Benchmark for P4S5 (P21)

Density
- calculated, r2SCAN+rVV10: 2.2 g/cm³
- calculated, r2SCAN+D4: 2.13 g/cm³
- calculated, r2SCAN: 2.01 g/cm³
- calculated, r2SCAN+D3(BJ): 2.208 g/cm³
- expt.: 2.17 g/cm³ (298 K)

Formation energy
- calculated, r2SCAN+rVV10: -0.191 eV/atom
- calculated, r2SCAN+D3(BJ)-ATM: -0.252 eV/atom
- calculated, r2SCAN: -0.2 eV/atom
- calculated, rVV10: -0.243 eV/atom
- calculated, r2SCAN+D4: -0.186 eV/atom
- calculated, r2SCAN+D3(BJ): -0.255 eV/atom
- calculated, PET-OMAD-S+D3(BJ) (machine-learned potential): -0.227 eV/atom
- calculated, the RPA on formation and cohesion (on r2SCAN's orbitals): -0.19 eV/atom
- expt.: -72.8 kcal/mol, or -0.351 eV/atom (formation enthalpy, 298 K)